DFT-HSE06 run on zinc-blende gallium monophosphide, interstitial H atom, net charge +1 e finished: shortest H–P interatomic distance = 1.41 Å, shortest H–Ga interatomic distance = 1.90 Å, distance from H to each of its 2nd to 4th closest Ga neighbours = 3.00 Å, distance from H to each of its 2nd to 4th closest P neighbours = 3.14 Å